Calculated properties

## α-cristobalite SiO2(101) with 4.9 OCH3 per nm², reaction BuSH → SBu* + H* (by S-H scission, opening one of the surface's Si-O bonds; BuSH = butanethiol), 1.63 nm² cell
rev-vdW-DF2//r2SCAN+rVV10 results
remark: not checked against measurements
ΔE, separated reactants → adsorbed products, annealed surface: 1.15 eV

## the reaction RuCl(CO)* → RuCl* + CO* on Al-terminated RuAl(100) precovered with 5.6 I per nm², 1.07 nm² cell
RPBE//rev-vdW-DF2 results
remark: this method puts whole depositions too far uphill; the surface itself rearranges
reaction energy with each species adsorbed separately: 0.95 eV

## reaction Cu(CH3)* + H* → Cu* + CH4* on Al-terminated θ-CuAl2(001)
r2SCAN+rVV10//rev-vdW-DF2 results
remark: this method puts whole depositions too far uphill; the surface itself rearranges
reaction energy with each species adsorbed separately: -0.50 eV

## cyclo[CH(O)CHCHCHCH]* + * → cyclo[CCHCH(O)CHCH]* + H* over Ir(211)
RPBE//rev-vdW-DF2 results
remark: not checked against measurements
reaction energy with each species adsorbed separately: 0.50 eV